Calculated properties

With DFT (r2SCAN), we obtain for HfPd2Zn3 (space group P6/mmm) a lightness in the CIE L*a*b* color space of 76, a CIE 1976 a* coordinate of 4, a CIE 1976 b* coordinate of 1 and a chroma (C*$_{ab}$) of 4. Calculations on orthorhombic WPdPt (space group #44) with DFT (r2SCAN) yield a modulus of rigidity of 133 GPa, a Young modulus of 346 GPa, a Poisson's ratio of 0.30, a crystal density of 17.9 g/cc, a bulk modulus of 289 GPa and a universal anisotropy of 0.64. Calculations on orthorhombic Ba$_3$SiSe$_5$ (space group #62) with r2SCAN+rVV10 yield an atomic volume of 30.2 A^3/atom. With DFT (r2SCAN), we obtain for PtAu2Zn3 (space group C2/c) a spectral reflectance R(λ) at 450 nm of 49 %, a spectral reflectance R(λ) at 550 nm of 64 %, a spectral reflectance R(λ) at 633 nm of 62 % and a spectral reflectance R(λ) at 650 nm of 62 %. With r2SCAN+rVV10, we obtain for triclinic C$_{22}$H$_{30}$Cl$_4$N$_8$Pd (space group #2) an average net Bader charge per Pd atom of 0.65 e, an average net Bader charge per C atom of 0.42 e, an average net Bader charge per N atom of -1.34 e, an average net Bader charge per H atom of 0.10 e and an average net Bader charge per Cl atom of -0.57 e. With r2SCAN+U, we obtain for Sc2VO5 (space group Pna21) a stiffness coefficient c$_{11}$ of 273 GPa, a stiffness coefficient c$_{12}$ of 97.8 GPa, a stiffness coefficient c$_{13}$ of 160 GPa, a stiffness coefficient c$_{22}$ of 271 GPa, a stiffness coefficient c$_{23}$ of 151 GPa and a stiffness coefficient c$_{33}$ of 355 GPa. With r2SCAN+rVV10, we obtain for monoclinic MnTiTe$_4$ (space group #10) a magnetic moment of 0.55 Bohr magnetons per atom. Calculations on trigonal Mn$_2$IrTe$_6$ (space group #162) with r2SCAN+rVV10 yield a V$_{zz}$ at the Mn nucleus of 1.02 ×10²¹ V/m², a quadrupole asymmetry parameter for manganese of 0.00, a Mn quadrupolar coupling constant C$_Q$ (absolute value) of 8.11 MHz, a highest ν$_{NQR}$(Mn) of 2.43 MHz, a V$_{zz}$ at the Te nucleus of -7.75 ×10²¹ V/m² and a quadrupole asymmetry parameter for tellurium of 0.77.